DFT results

Q: What does r2SCAN ΔSCF give for a Ga atom (neighbours O at 1.83, 1.83 and 1.84 Å; H at 1.68 Å; nearest metal Ga at 3.00 Å; 1.68 Å from the defect) at an O vacancy holding two H (charge +2; as one H on metal and a hydroxyl; the missing O was bonded to 3 Ga; nearest metals Ga at 2.0 Å, Ga at 2.1 Å, Ga at 2.3 Å, Ga at 2.8 Å and Ga at 3.1 Å) in amorphous indium gallium oxide with an atomic In:Ga ratio of 1:2 (remark: not checked against measurements; a learned potential made the glass; without the cell's charged background, about 0.2 eV higher per unit of positive charge)?
A: The Ga 2p XPS binding energy shift vs. the mean over Ga atoms in the defect-free film is 0.33 eV.

Q: What does transition-state theory on r2SCAN+rVV10 give for a lone Sb adatom on otherwise adsorbate-free α-Al<sub>2</sub>O<sub>3</sub>(0001) (remark: this method missed its lab check on barriers)?
A: The k<sub>hop</sub> per path along the easiest direction (T = 25 °C) is 250 s⁻¹, the k<sub>hop</sub> per path along the easiest direction (T = 100 °C) is 24000 s⁻¹, the k<sub>hop</sub> per path along the easiest direction (T = 250 °C) is 4.4e+06 s⁻¹ and the k<sub>hop</sub> per path along the easiest direction (T = 400 °C) is 7.8e+07 s⁻¹.

Task: estimate the r²SCAN result for an In atom (with a share of the trapped electrons; neighbours O at 2.18, 2.21, 2.24 and 2.34 Å; nearest metal Zn at 2.72 Å; 3.32 Å from the defect) at interstitial H (charge -1; as a hydroxyl; nearest metals Zn at 2.5 Å, Zn at 2.6 Å, Zn at 2.7 Å, In at 2.9 Å and Zn at 3.2 Å) in amorphous indium zinc oxide with an atomic In:Zn ratio of 1:1 (remark: not checked against measurements; a learned potential made the glass; it may ionize in a larger cell; metals trap two of the electrons, and in HSE06 such forms are almost never as stable as charge +1; without the cell's charged background, about 0.2 eV higher per unit of positive charge; with the core hole its sign may differ).
Answer: initial-state ΔBE(In 1s) vs. the In mean in the defect-free film 0.17 eV and initial-state In 1s core-level binding energy shift relative to the same atom in the defect-free structure 0.34 eV

Q: What does r²SCAN give for (111) cleavage through a layer of substitutional Ca on Ir sites in Ir in Fm-3m, No. 225 (Γ_Ca = 3.91 nm⁻² (1 per 4 primitive 2D cells), cell charge q = 0, cleaved between atomic planes spaced by 2.22 Å) (remark: not checked against measurements)?
A: The change in work of separation per Ca solute atom vs. the undoped crystal, without surface relaxation is -0.56 eV, the peak tensile stress in unrelaxed cleavage is 37.0 GPa and the relative change in peak traction with respect to the pure crystal is -13.0 %.

Task: estimate the ωB97M-V/SMD//B3LYP-D4 with no outer waters result for aqueous [Au(HSO4)(H2O)3]²⁺ (square planar, singlet, ligand bound by 1 sulfuryl O, protonated at sulfuryl O; ligand, in any protonation state: sulfate).
Answer: highest occupied molecular orbital (HOMO) energy -12.211 eV, ε<sub>LUMO</sub> (orbital may be diffuse) -3.142 eV, ΔG<sub>solv</sub> (implicit solvent) -1112.1 kJ/mol and dipole moment (origin at the center of mass) 20.24 D

Q: What does HSE06 give for an extra C atom at an interstitial site in an m-HfO<sub>2</sub>(010) stack between TiN(001) electrodes, O-enriched by 3.7 per nm² (in the outermost electrode plane at interface 1, 9.4×10¹³ cm⁻²) (remark: one site in one model; another form of the defect shifts it differently; only its sign was checked against measurements)?
A: The change in electron barrier height, ΔΦ<sub>B</sub>,n (positive = higher EWF) is 0.09 eV.

Task: estimate the RPBE ΔSCF on r2SCAN+rVV10 geometries result for a Cl atom (bonded to P) of intact adsorbed PCl3 on pristine ruthenium (0001) substrate (coverage 0.99 × 10¹⁴ cm⁻²) (remark: its lab check passed, but had no case like this; at best metastable, as a reacted form is lower).
Answer: E<sub>B</sub>(Cl 2p3/2) (E<sub>F</sub> = 0, calibrated to one experimental line) 199.04 eV

Q: What does LAK on r2SCAN geometries give for an H atom (of a hydroxyl; nearest O at 0.992 and 1.78 Å; its O has In at 2.21 Å (which has 6 O), In at 2.24 Å (5 O), In at 2.37 Å (6 O)) at interstitial H (charge +1; as a hydroxyl; nearest metals Ga at 2.5 Å, In at 2.6 Å, In at 2.6 Å, In at 2.9 Å and In at 3.1 Å) in amorphous In-Ga-Zn oxide (In:Ga:Zn = 5:1:3) (remark: such values missed their lab check, which had only other elements; a learned potential made the glass)?
A: The ²H C_Q is 0.215 MHz and the electric-field-gradient (EFG) asymmetry η is 0.05.

Q: What does r2SCAN+rVV10 give for the etch step (*Ge)2(*GeBr)GeBr + HF(g) → (*Ge)2GeBrF + *GeHBr (HF breaking the Ge-Ge dimer bond) on Br-Ge(100) surface (2×1, 1 Br on each dimer atom) (1.28 nm² surface cell)?
A: The change Δp in the outward component of the cell's electric dipole moment from the starting surface to the activated complex is -0.02 e Å, the Hirshfeld charge at the saddle point on the F atom taking part in the reaction is -0.11 e, the Hirshfeld charge at the saddle point on the H atom taking part in the reaction is 0.05 e and the change in outward dipole moment per cell from the initial surface to the adsorbed products is -0.06 e Å.

Q: What does HISS give for a boron dopant on a silicon site paired with a carbon dopant on a nitrogen site in beta-Si<sub>3</sub>N<sub>4</sub> in P6<sub>3</sub>/m, No. 176 (3-fold Si-coordinated N site, mean distance 1.73 Å, total magnetic moment 0 μB for q = +2 and 1 μB for q = +1) (remark: such values missed their lab check)?
A: The vertical transition energy for radiative electron capture, initial charge state +2 is 3.85 eV and the optical ionization energy (vertical) for hole detrapping from charge +2 is 2.78 eV.

Q: What does HISS give for an arsenic dopant on an oxygen site in wurtzite ZnO in P6<sub>3</sub>mc, No. 186 (N↑ − N↓ equivalent to 0 μB at q = +3 and 1 μB at q = +2) (remark: it has rearranged away from the named sites; the same atoms are lower as another defect; one charge is never the lowest (negative U); this method missed its lab check)?
A: The (+3/+2) defect level above the top of the valence band is 1.82 eV and the (+3/+2) defect level below the bottom of the conduction band is 1.64 eV.

Task: estimate the harmonic transition-state theory on RPBE//rev-vdW-DF2 result for CH<sub>3</sub>CH(CH<sub>3</sub>)OH(ads) → CH<sub>3</sub>C(CH<sub>3</sub>)OH(ads) + H(ads) on Mo(110) at an I precoverage of 5.3 nm⁻² (surface cell area 1.12 nm²) (remark: the layer rearranges into a higher form than its reference, and a lower one may exist; may be too fast, as any rise to the separated fragments isn't counted; the reactant is unbound in this method, so this means little).
Answer: log10 of the forward rate constant in s⁻¹ at 200 °C -8.4, log10 of the forward rate constant in s⁻¹ at 300 °C -4.8 and log10 of the forward rate constant in s⁻¹ at 400 °C -2.2

Task: estimate the r2SCAN ΔSCF result for the platinum interstitial in 4H-SiC in P6<sub>3</sub>mc, No. 186 (4H polytype, charge +2, atom: Si with 3 C at 1.80 to 1.99 Å and 1 Pt at 2.19 Å, 2.2 Å from the defect) (remark: such values missed their lab check; the frozen core may make Si's shifts 10 to 20% too large).
Answer: Si 2p binding energy shift with respect to the corresponding site in the pristine bulk 1.10 eV, Si 2p core-level shift with respect to the site-averaged pristine bulk value 1.08 eV, Si 2p BE shift due to initial-state effects, relative to the same lattice site in the pristine bulk 1.37 eV and final-state relaxation contribution to the Si 2p BE shift from the perfect-lattice value at the same site -0.27 eV

Q: What does r²SCAN give for Sc-doped polar orthorhombic HfO<sub>2</sub> (Pca2₁) with Sc on 12.5% of cation sites and charge-compensating vacancies on 3.12% of O sites ((111) epitaxial film, biaxial strain of 0%, alloy modelled by one Hf<sub>28</sub>Sc<sub>4</sub>O<sub>62</sub> SQS, spatially uniform switching where the spacer layers turn polar and the polar layers turn into spacers) (remark: not checked against measurements)?
A: The reaction energy of polarization switching, E<sub>final</sub> − E<sub>initial</sub>, without dopant rearrangement is 26.8 meV per formula unit and the ferroelectric polarization P<sub>s</sub> along c, half of the total reversal 2P_s is 43.6 μC cm⁻².

Task: estimate the ωB97M(2) with measured sublimation enthalpies and rev-vdW-DF2's formation energy of the solid result for the reaction Ni(acac)2(g) + 1/2 Si2H6(g) → NiSi(s) + 2 Hacac(g) + 1/2 H2(g) (Hacac: acetylacetone (enol), acac: acetylacetonate) (remark: the same calculation in ωB97M-V missed its lab check).
Answer: reaction enthalpy ΔH at T = 298 K -1.22 eV

Task: estimate the r2SCAN+rVV10 result for the etch reaction MgO(s) + 2 HCl(g) + NMe3(g) → MgCl2(NMe3)(g) + H2O(g) of bulk MgO crystal in Fm-3m.
Answer: overall reaction energy per atom removed 0.10 eV

Task: estimate the RPBE//rev-vdW-DF2 result for the reaction AlH3(N(CH3)3)* → AlH2(N(CH3)3)* + H* on Al-terminated Al3Ta(110) precovered with 17.2 Al per nm² (surface cell area 1.4 nm²).
Answer: E<sub>TS</sub> − E<sub>IS</sub>, with the adsorbed reactant as initial state 0.37 eV and E<sub>TS</sub> relative to the gas-phase reactant 0.36 eV

Q: What does ωB97X-D3(BJ) give for the gas-phase proton-transfer reaction Rh(CH<sub>2</sub>CHCH<sub>2</sub>)<sub>3</sub> + CH<sub>3</sub>CH<sub>2</sub>OH → Rh(CH<sub>2</sub>CHCH<sub>2</sub>)<sub>2</sub>(CH<sub>3</sub>CH<sub>2</sub>O) + CH<sub>3</sub>CHCH<sub>2</sub>?
A: The Rh-O bond length in the first product (bond formed by the reaction) is 2.00 Å, the MBO(Rh–O) for the new bond in the first product is 0.63, the Hirshfeld charge of Rh in the first product is 0.44 e, the d(H–C) of the new bond in the second product is 1.10 Å and the H–C Mayer bond order in the second product (new bond) is 0.96.

Q: What does GGA-PBEsol give for the band of the O-H stretch of weakly hydrogen-bonded OH bonded to Si (the higher in wavenumber of 2 such; 3 modes per cell) at the reacting site before the step O-H* + SiMe3Cl → O-SiMe2Cl* + CH4 on α-cristobalite SiO<sub>2</sub>(101) surface with 4.9 single silanol groups per nm² (cell area 1.6 nm²) (remark: not checked against measurements)?
A: The IR intensity per cell with the field normal to the surface is 4.5 km/mol.

Task: estimate the HSE06 result for interstitial carbon near the interface between nitrided SiO<sub>2</sub> and 4H-SiC(11-20) (0.9 Å into the 4H-SiC from interface 2, bonded to 1 C + 2 Si at charge +2, bonded to 4 Si at charge -2, Fermi level at the VBM of 4H-SiC, against graphite) (remark: one site in one model; the defect moves or rebonds away from this site; not checked against measurements).
Answer: defect formation energy in charge state +1 3.72 eV and defect formation energy in charge state 0 4.86 eV

Task: estimate the r²SCAN result for an O atom (bonded to 3 Ga; 3.32 Å from the defect) at an O vacancy (charge +2; the missing O was bonded to 3 Ga; nearest metals Ga at 1.9 Å, Ga at 2.1 Å, Ga at 2.4 Å, Ga at 3.5 Å and Ga at 3.5 Å) in amorphous Ga<sub>2</sub>O<sub>3</sub> (a-Ga<sub>2</sub>O<sub>3</sub>) (remark: not checked against measurements; a learned potential made the glass; without the cell's charged background, about 0.2 eV higher per unit of positive charge; with the core hole its sign may differ).
Answer: initial-state ΔBE(O 1s) vs. the O mean in the defect-free film 0.19 eV and initial-state O 1s core-level binding energy shift relative to the same atom in the defect-free structure 0.49 eV

Q: What does r²SCAN give for an O atom (neighbours Ga at 1.81 Å (which has 4 O), Ga at 1.86 Å (5 O), In at 2.35 Å (6 O); 2.6 Å from the defect) at interstitial H (charge -1; as H on metal; nearest metals In at 1.8 Å, In at 1.9 Å, In at 2.7 Å, In at 3.0 Å and Zn at 3.2 Å) in amorphous In-Ga-Zn-O (In:Ga:Zn = 3:2:1) (remark: such values missed their lab check; a learned potential made the glass; usually not the lowest form at this charge)?
A: The ¹⁷O C_Q is -4.48 MHz and the electric-field-gradient (EFG) asymmetry η is 0.59.

Task: estimate the r²SCAN result for an O atom (bonded to 1 Ga and 2 Zn; 2.91 Å from the defect) at an O vacancy (charge 0; the missing O was bonded to 2 Ga and 1 Zn; nearest metals Ga at 1.6 Å, Zn at 1.8 Å, Ga at 2.3 Å, Ga at 2.5 Å and Zn at 3.4 Å) in amorphous gallium zinc oxide with an atomic Ga:Zn ratio of 2:1 (remark: not checked against measurements; a learned potential made the glass; with the core hole its sign may differ).
Answer: initial-state ΔBE(O 1s) vs. the O mean in the defect-free film -0.92 eV and initial-state O 1s core-level binding energy shift relative to the same atom in the defect-free structure -0.04 eV

Q: What does DD-PBE0 on HSE06 geometries give for a beryllium dopant on an aluminum site paired with a missing nitrogen atom in wurtzite AlN (charge +1, spin 1/2, about Cs symmetry, nucleus: N with 4 Al at 1.83 to 1.93 Å, 3.13 Å from the atom with the most spin, mean of 2 alike)?
A: The ¹⁴N isotropic hyperfine coupling constant is 5.04 MHz, the ¹⁴N anisotropic hyperfine constant b (A∥ = a + 2b) is 1.38 MHz, the ¹⁴N nuclear quadrupole coupling constant is 0.40 MHz and the Voronoi spin population of the atom is 0.027 electrons.